First-principles data

Calculations on the reaction O-[C3H9Si]* + WCl5 → O-WCl4* + [C3H9Si]Cl at a full inhibitor layer of (dimethylamino)trimethylsilane (bound by SiMe3(NMe2) + H* → SiC3H9* + C2H7N; 2.8 per nm²), less one molecule per cell, on amorphous SiO₂ film surface with an areal OH density of 4.1/nm² (1.45 nm² surface unit cell, gas-phase pressure of 10 Pa) with transition-state theory on optB88-vdW//r2SCAN+rVV10 (remark: not checked against measurements; an unconfirmed saddle; one patch of a glass that a learned potential made; the slab has a lower form; with estimated vibrations) yield a log10 of the net rate per site in s⁻¹, ignoring competing reactions (250 °C) of -8.2, a log10 of the net rate per site in s⁻¹, ignoring competing reactions (400 °C) of -6.4 and a log10 of the net rate per site in s⁻¹, ignoring competing reactions (550 °C) of -5.3.